Relaxed structures from a DFT study of these cases:
- Rh in place of one Ru atom in the top plane of the stepped Ru(10-15) surface
- Rh in place of one Ru atom 0.8 Å below the stepped Ru(10-15) surface
- Rh in place of one Ru atom 2.3 Å below the stepped Ru(10-15) surface
- Rh in place of one Ru atom 3.9 Å below the stepped Ru(10-15) surface

They can include metastable forms, forms that only their symmetry keeps from distorting, and reference structures, such as a clean host or a free molecule. Many lattices were held, and may come from another functional. Learned potentials proposed many of the starting structures, and made any amorphous part.

A slab (1 Rh and 77 Ru atoms), relaxed in rev-vdW-DF2 with the first 21 atoms held:
78
Lattice="12.5576 0 0 -0.8766 8.0795 0 0 0 23.3" pbc="T T F"
Ru 1.042 0.113 5.5
Ru 0.75 2.806 5.5
Ru 0.458 5.499 5.5
Ru 6.737 2.093 5.634
Ru 6.444 4.787 5.634
Ru 6.152 7.48 5.634
Ru 11.262 1.222 6.303
Ru 10.97 3.915 6.303
Ru 10.678 6.608 6.303
Ru 4.691 0.509 6.437
Ru 4.399 3.202 6.437
Ru 4.107 5.895 6.437
Ru 8.925 2.331 7.106
Ru 8.632 5.024 7.106
Ru 8.34 7.717 7.106
Ru 2.354 1.618 7.24
Ru 2.061 4.311 7.24
Ru 1.769 7.004 7.24
Ru 6.879 0.746 7.909
Ru 6.587 3.439 7.909
Ru 6.295 6.133 7.909
Ru 0.293 0.03 7.949
Ru 0.001 2.723 7.949
Ru -0.291 5.416 7.948
Ru 4.54 1.853 8.664
Ru 4.244 4.547 8.66
Ru 3.955 7.242 8.665
Ru 10.531 1.144 8.793
Ru 10.239 3.837 8.792
Ru 9.947 6.53 8.792
Ru 2.498 0.27 9.494
Ru 2.206 2.964 9.494
Ru 1.913 5.656 9.495
Ru 8.194 2.253 9.614
Ru 7.902 4.946 9.615
Ru 7.609 7.637 9.614
Ru 0.147 1.378 10.254
Ru -0.143 4.071 10.256
Ru -0.437 6.763 10.255
Ru 6.148 0.666 10.432
Ru 5.857 3.364 10.43
Ru 5.566 6.048 10.429
Ru 10.372 2.488 11.091
Ru 10.084 5.182 11.086
Ru 9.788 7.875 11.091
Ru 3.797 1.771 11.233
Ru 3.507 4.466 11.236
Ru 3.211 7.16 11.233
Ru 8.342 0.905 11.901
Ru 8.051 3.599 11.905
Ru 7.76 6.291 11.905
Ru 1.754 0.19 12.018
Ru 1.461 2.88 12.016
Ru 1.168 5.577 12.016
Ru 6.011 2.019 12.691
Ru 5.707 4.706 12.704
Ru 5.427 7.395 12.691
Ru 11.986 1.304 12.816
Ru 11.692 3.997 12.819
Ru 11.398 6.689 12.82
Ru 3.926 0.424 13.536
Ru 3.629 3.116 13.52
Ru 3.337 5.807 13.519
Ru 9.346 5.103 13.638
Ru 9.04 7.788 13.65
Ru 9.621 2.412 13.653
Ru 1.566 1.53 14.234
Ru 1.282 4.224 14.228
Ru 0.981 6.917 14.233
Ru 7.563 0.819 14.359
Ru 7.297 3.502 14.359
Ru 7.002 6.222 14.359
Ru 11.877 2.656 14.964
Ru 11.59 5.346 14.968
Ru 11.295 8.044 14.964
Ru 5.331 1.918 15.107
Ru 4.741 7.341 15.105
Rh 5.038 4.631 15.172

A slab (1 Rh and 77 Ru atoms), relaxed in rev-vdW-DF2 with the first 21 atoms held:
78
Lattice="12.5576 0 0 -0.8766 8.0795 0 0 0 23.3" pbc="T T F"
Ru 1.042 0.113 5.5
Ru 0.75 2.806 5.5
Ru 0.458 5.499 5.5
Ru 6.737 2.093 5.634
Ru 6.444 4.787 5.634
Ru 6.152 7.48 5.634
Ru 11.262 1.222 6.303
Ru 10.97 3.915 6.303
Ru 10.678 6.608 6.303
Ru 4.691 0.509 6.437
Ru 4.399 3.202 6.437
Ru 4.107 5.895 6.437
Ru 8.925 2.331 7.106
Ru 8.632 5.024 7.106
Ru 8.34 7.717 7.106
Ru 2.354 1.618 7.24
Ru 2.061 4.311 7.24
Ru 1.769 7.004 7.24
Ru 6.879 0.746 7.909
Ru 6.587 3.439 7.909
Ru 6.295 6.133 7.909
Ru -0.29 5.417 7.95
Ru 0.294 0.03 7.95
Ru 0.001 2.724 7.951
Ru 4.537 1.854 8.66
Ru 4.244 4.548 8.661
Ru 3.952 7.24 8.661
Ru 10.531 1.143 8.793
Ru 10.238 3.837 8.793
Ru 9.947 6.53 8.793
Ru 2.497 0.27 9.493
Ru 2.205 2.965 9.493
Ru 1.915 5.657 9.497
Ru 8.192 2.252 9.615
Ru 7.902 4.947 9.612
Ru 7.611 7.637 9.612
Ru 0.146 1.377 10.257
Ru -0.146 4.071 10.257
Ru -0.436 6.763 10.255
Ru 6.141 0.667 10.427
Ru 5.849 3.357 10.427
Ru 5.561 6.052 10.43
Ru 10.372 2.489 11.087
Ru 10.081 5.181 11.09
Ru 9.79 7.875 11.09
Ru 3.797 1.774 11.23
Ru 3.507 4.465 11.233
Ru 3.215 7.162 11.233
Ru 8.338 0.903 11.901
Ru 8.045 3.6 11.9
Ru 7.748 6.291 11.888
Ru 1.754 0.189 12.015
Ru 1.465 2.883 12.015
Ru 1.17 5.576 12.015
Ru 6.01 2.015 12.697
Ru 5.719 4.709 12.688
Ru 5.427 7.4 12.688
Ru 11.98 1.302 12.821
Ru 11.687 3.999 12.821
Ru 11.399 6.69 12.82
Ru 3.923 0.423 13.54
Ru 3.631 3.12 13.54
Ru 3.345 5.811 13.526
Ru 9.631 2.409 13.642
Ru 9.353 5.101 13.633
Ru 9.06 7.799 13.633
Ru 1.571 1.532 14.226
Ru 1.276 4.224 14.229
Ru 0.987 6.916 14.23
Ru 7.561 0.832 14.361
Ru 7.272 3.502 14.361
Rh 7.007 6.21 14.415
Ru 11.884 2.656 14.969
Ru 11.592 5.349 14.969
Ru 11.301 8.044 14.969
Ru 5.319 1.937 15.113
Ru 5.027 4.612 15.105
Ru 4.73 7.342 15.105

A slab (1 Rh and 77 Ru atoms), relaxed in rev-vdW-DF2 with the first 21 atoms held:
78
Lattice="12.5576 0 0 -0.8766 8.0795 0 0 0 23.3" pbc="T T F"
Ru 1.042 0.113 5.5
Ru 0.75 2.806 5.5
Ru 0.458 5.499 5.5
Ru 6.737 2.093 5.634
Ru 6.444 4.787 5.634
Ru 6.152 7.48 5.634
Ru 11.262 1.222 6.303
Ru 10.97 3.915 6.303
Ru 10.678 6.608 6.303
Ru 4.691 0.509 6.437
Ru 4.399 3.202 6.437
Ru 4.107 5.895 6.437
Ru 8.925 2.331 7.106
Ru 8.632 5.024 7.106
Ru 8.34 7.717 7.106
Ru 2.354 1.618 7.24
Ru 2.061 4.311 7.24
Ru 1.769 7.004 7.24
Ru 6.879 0.746 7.909
Ru 6.587 3.439 7.909
Ru 6.295 6.133 7.909
Ru 0.295 0.031 7.951
Ru 0.003 2.723 7.951
Ru -0.292 5.416 7.951
Ru 4.537 1.854 8.66
Ru 4.244 4.548 8.662
Ru 3.952 7.24 8.662
Ru 10.532 1.144 8.795
Ru 10.237 3.838 8.794
Ru 9.945 6.528 8.794
Ru 2.498 0.27 9.493
Ru 2.206 2.964 9.492
Ru 1.912 5.657 9.493
Ru 8.193 2.253 9.617
Ru 7.899 4.946 9.614
Ru 7.608 7.638 9.617
Ru 0.151 1.378 10.24
Ru -0.143 4.07 10.254
Ru -0.436 6.764 10.255
Ru 6.147 0.666 10.43
Ru 5.853 3.358 10.428
Ru 5.564 6.053 10.428
Ru 10.363 2.493 11.079
Ru 10.077 5.181 11.088
Ru 9.78 7.869 11.077
Ru 3.797 1.773 11.234
Ru 3.501 4.463 11.235
Ru 3.209 7.161 11.235
Ru 8.345 0.906 11.908
Ru 8.048 3.597 11.904
Ru 7.756 6.294 11.904
Ru 1.76 0.189 12.014
Ru 1.467 2.882 12.014
Ru 1.171 5.574 12.017
Ru 6.009 2.015 12.696
Ru 5.715 4.707 12.697
Ru 5.423 7.4 12.696
Rh 11.972 1.3 12.799
Ru 11.685 4.009 12.817
Ru 11.395 6.674 12.817
Ru 3.924 0.427 13.542
Ru 3.634 3.117 13.541
Ru 3.345 5.812 13.538
Ru 9.346 5.103 13.639
Ru 9.629 2.419 13.659
Ru 9.047 7.785 13.657
Ru 1.569 1.53 14.232
Ru 1.277 4.225 14.228
Ru 0.987 6.914 14.226
Ru 7.562 0.82 14.366
Ru 7.276 3.51 14.363
Ru 6.983 6.21 14.362
Ru 11.877 2.67 14.973
Ru 11.603 5.35 14.981
Ru 11.299 8.021 14.972
Ru 5.329 1.939 15.116
Ru 5.037 4.633 15.117
Ru 4.746 7.324 15.116

A slab (1 Rh and 77 Ru atoms), relaxed in rev-vdW-DF2 with the first 21 atoms held:
78
Lattice="12.5576 0 0 -0.8766 8.0795 0 0 0 23.3" pbc="T T F"
Ru 1.042 0.113 5.5
Ru 0.75 2.806 5.5
Ru 0.458 5.499 5.5
Ru 6.737 2.093 5.634
Ru 6.444 4.787 5.634
Ru 6.152 7.48 5.634
Ru 11.262 1.222 6.303
Ru 10.97 3.915 6.303
Ru 10.678 6.608 6.303
Ru 4.691 0.509 6.437
Ru 4.399 3.202 6.437
Ru 4.107 5.895 6.437
Ru 8.925 2.331 7.106
Ru 8.632 5.024 7.106
Ru 8.34 7.717 7.106
Ru 2.354 1.618 7.24
Ru 2.061 4.311 7.24
Ru 1.769 7.004 7.24
Ru 6.879 0.746 7.909
Ru 6.587 3.439 7.909
Ru 6.295 6.133 7.909
Ru 0.292 0.03 7.952
Ru 0 2.722 7.952
Ru -0.292 5.417 7.952
Ru 4.537 1.855 8.662
Ru 4.243 4.548 8.651
Ru 3.953 7.241 8.663
Ru 10.532 1.144 8.792
Ru 10.239 3.837 8.794
Ru 9.945 6.53 8.793
Ru 2.496 0.271 9.491
Ru 2.202 2.959 9.486
Ru 1.908 5.662 9.486
Ru 8.189 2.254 9.617
Ru 7.901 4.946 9.614
Ru 7.605 7.636 9.617
Ru 0.146 1.377 10.255
Ru -0.144 4.071 10.256
Ru -0.438 6.764 10.255
Ru 6.149 0.667 10.429
Ru 5.861 3.359 10.426
Ru 5.568 6.056 10.426
Ru 10.37 2.489 11.088
Ru 10.08 5.182 11.089
Ru 9.787 7.876 11.091
Ru 3.797 1.759 11.235
Rh 3.502 4.467 11.233
Ru 3.209 7.175 11.234
Ru 8.342 0.906 11.905
Ru 8.051 3.599 11.904
Ru 7.759 6.293 11.904
Ru 1.754 0.19 12.017
Ru 1.457 2.876 12.014
Ru 1.163 5.582 12.015
Ru 6.007 2.017 12.697
Ru 5.722 4.709 12.699
Ru 5.423 7.399 12.698
Ru 11.986 1.308 12.819
Ru 11.688 3.997 12.821
Ru 11.403 6.687 12.819
Ru 3.927 0.425 13.539
Ru 9.633 2.409 13.646
Ru 3.638 3.108 13.552
Ru 9.342 5.103 13.642
Ru 3.343 5.824 13.553
Ru 9.045 7.795 13.653
Ru 1.57 1.536 14.234
Ru 1.278 4.224 14.224
Ru 0.987 6.914 14.234
Ru 7.566 0.82 14.362
Ru 7.271 3.514 14.364
Ru 6.979 6.207 14.363
Ru 11.886 2.658 14.969
Ru 11.594 5.349 14.969
Ru 11.293 8.043 14.964
Ru 5.326 1.943 15.119
Ru 5.036 4.632 15.114
Ru 4.742 7.321 15.119
